Computed values

We ran HSE06 on interstitial H near the interface of orthorhombic Hf0.5Zr0.5O2(100) on amorphous SiO2 (4.0 Å into the orthorhombic Hf0.5Zr0.5O2 from interface 2, bonded to 1 O at charge +1, bonded to 2 Hf + 1 Zr at charge -1) (remark: one site in one model; the H stays a proton, with its electrons on the stack's own atoms; this method missed its lab check) and found that its A_iso(91Zr) of the atom with the highest spin population, q = 0 is 23.5 MHz.